Simulation summary

r2SCAN molecular dynamics gives a struck O lattice atom in aluminum(III) oxide (corundum, PKA CN = 4 (Al), N = 190 atoms, T = 0 K, impulse ~3° off [11$\bar{2}$0] and 24° off a PKA→ligand vector, impact parameter b = 0.2 Å for the O atom 4.8 Å ahead, one MD run with E$_{PKA}$ = 42.8 eV) a kinetic energy of the primary knock-on atom at 2.51 fs of 37.43 eV, a kinetic energy of the primary knock-on atom at 4.18 fs of 25.04 eV, a kinetic energy of the primary knock-on atom at 5.55 fs of 17.70 eV, a kinetic energy of the primary knock-on atom at 8.64 fs of 17.59 eV, a kinetic energy of the primary knock-on atom at 12.67 fs of 13.81 eV and a kinetic energy of the primary knock-on atom at 18.28 fs of 9.00 eV.
r2SCAN predicts that an Si atom inserted into amorphous Ta$_{36}$Si$_{14}$N$_{50}$ (relaxed from the largest voids, site-averaged) (remark: not checked against measurements; a learned potential made the glass; the glass settled further at some sites) has a heat of solution relative to bulk Si of 0.71 eV.